Calculated properties

formula, space group, method, E_f [eV per atom]
CsNaLi₃Cl₅, Pm, r2SCAN, -2.09
In₄NbMoS₄, P-6m2, vdW-DF3-opt2, -0.65